Computed values

Within DFT (r2SCAN), ErRbTe4 [P4/nbm, #125] (remark: no self-trapped carrier was found) is found to have an E_ST(h⁺) of 0.00 eV.
In2CuPSe2 [Cc, #9] was studied in DFT (r2SCAN) (remark: no self-trapped carrier was found), where its E_ST(h⁺) equals 0.00 eV.
MgGeP2 [I-42d, #122] was studied in DFT (r2SCAN) (remark: no self-trapped carrier was found), where its E_ST(h⁺) equals 0.00 eV.
Zn2MgS3 [Cmc2_1, #36] was studied in DFT (r2SCAN) (remark: no self-trapped carrier was found), where its E_ST(h⁺) equals 0.00 eV.
Within DFT (r2SCAN), NdNaO2 [R-3m, #166] is found to have an E_ST(h⁺) of 0.627 eV and a self-trapped hole (STH) level above E_v of 1.66 eV.
V2Ca2O7 [C2/m, #12] was studied in DFT (r2SCAN), where its E_ST(h⁺) equals 0.69 eV, its self-trapped hole (STH) level above E_v equals 1.87 eV and its energy level above the VBM of a hole self-trapped on O equals 1.87 eV.
BiRbClF3 [Pbca, #61] was studied in DFT (r2SCAN), where its E_ST(h⁺) equals 1.39 eV, its self-trapped hole (STH) level above E_v equals 3.30 eV and its hole polaron hopping barrier equals 0.582 eV.
BPS4 [I222, #23] was studied in r²SCAN+rVV10 (remark: no self-trapped carrier was found), where its E_ST(h⁺) equals 0.00 eV.